Computed values

orthorhombic GaIn<sub>6</sub>Sn<sub>5</sub> (Immm) | DFT-r2SCAN | mean Bader effective charge Q<sub>B</sub> of In 0.16 e | mean Bader effective charge Q<sub>B</sub> of Ga -0.20 e | mean Bader effective charge Q<sub>B</sub> of Sn -0.15 e